DFT results

crystal	space group	case	method	remark	result	expt.
ZrNbAlC (zirconium niobium aluminum carbide)	P-3m1, #164	Sn_Al center, 1 out of 8	PBEsol	-	substitution energy -0.56 eV	-
intermetallic Hf4Fe	I4/m, #87	-	HISS	-	computed band gap 0.00 eV	-
intermetallic La2ScIr4Ga3	C222, #21	Sr_La center, 1 out of 6	r2SCAN	-	substitution energy 0.89 eV	-
BaSr2Mg3O6 (barium strontium magnesium oxide)	C2, #5	-	HSEsol	-	hole mass (harmonic mean over directions) 2.703 m_e; shear modulus (Hill average) 41.78 GPa; Young's modulus (Hill average) 109.2 GPa; highest zone-centre vibration of the computed cell 669.2 cm⁻¹; energy of mixing from BaMgO2 and SrMgO2 in the P3121 structure 3.497 meV/atom; Poisson's ratio (Hill average) 0.307	-
HfNiP	Pnma	(010) surface, 7.3 Å film	PBEsol	-	work function 4.17 eV	-
intermetallic Fe2Co	Fmmm, #69	(001) facet, slab thickness = 11.9 Å	r2SCAN	doubtful: it includes the strain energy of another functional's geometry	surface energy 2.66 J/m2	-
InAl2P2As	-	(100)-oriented slab, roughly 8 angstroms thick, using the ordered phase's crystallographic axes, outermost arsenic atoms replaced by antimony	TM	-	electron affinity 4.21 eV	-
CaMgC3 (calcium magnesium carbide)	Pmn21, #31	-	r2SCAN	-	mean electron mass 0.57 m_e	-
rutile ruthenium(IV) oxide	-	Pd_Ru center, 1 out of 8	r2SCAN+D3(BJ)-ATM	-	substitution energy 1.82 eV	-
TiIrRhGa	I-4m2	W substituting for Ti, 1 in 8	SG4	-	density of states within about 0.4 eV of the Fermi level 0.366 states/eV per atom	-
BaSiTe3	P-1	(001) surface, 7.9 Å film	HSE06	-	electron affinity 3.62 eV	-
La2IrGe3 (lanthanum iridium germanide)	P6/mmm, #191	Hf_La center (next to 12 Ge), 1 out of 8	HSE06	-	substitution energy 2.44 eV	-
LiAuP2 (lithium gold phosphide)	Cc, #9	neutral Li_P center (5-fold site), pure-element reservoirs, 32-atom supercell	r2SCAN	doubtful: it includes the strain energy of another functional's geometry	defect formation energy 1.32 eV	-
D019 WCo3	P63/mmc	-	r2SCAN	-	lattice constant a 5.053 Å; lattice constant c 4.111 Å	a = 5.13 Å (hP8)
RbLuO2 (rubidium lutetium oxide)	P63/mmc, #194	(11-20) facet, slab thickness = 5.1 Å	r2SCAN+D3(BJ)	-	electron affinity 1.15 eV	-
intermetallic Nb7Pt	R-3m, #166	neutral Va_Nb center (site 3 of 3), 32-atom simulation cell	HSE03	-	density of states within about 0.4 eV of the Fermi level 0.765 states/eV per atom	-
Zn5S4Se	I-4m2, #119	(100) facet, slab thickness = 5.7 Å	PBEsol+D3(BJ)	-	ionization energy 5.90 eV	-
Ge8SSe7	Cm	neutral Ge-on-Se antisite (site 3 of 5), 32-atom cell	DD-r2SCANH	-	computed widest gap near the Fermi level 0.533 eV; computed gap between filled and empty levels 0.533 eV	-
intermetallic Pt6Ag5	C2/m, #12	(100) facet, slab thickness = 14.7 Å	EAM (force field)	-	surface energy 1.98 J/m2	-
intermetallic Ta13Cr3	Amm2, #38	neutral Va_Cr center (14-fold site), 32-atom simulation cell	PBEsol	-	density of states within about 0.4 eV of the Fermi level 1.168 states/eV per atom	-
intermetallic Ba5AuAg4	P4/mmm, #123	neutral Va_Ba center (site 1 of 3), pure-element reservoirs, 40-atom supercell	r2SCAN+SOC	doubtful: it includes the strain energy of another functional's geometry	defect formation energy 1.41 eV	-
CoNi4	R-3m	(10-11) surface, 6.3 Å film	PBEsol	-	net moment 0.91 μB/atom	-
intermetallic Ca2Pt4GaSn3	P-4m2, #115	neutral H_i center, pure-element reservoirs, 30-atom supercell	PET-OMat-S (machine-learned potential)	-	defect formation energy 0.11 eV	-
KScSe2 (potassium scandium selenide)	R3m, #160	-	PBEsol	-	energy of formation -1.62 eV/atom	-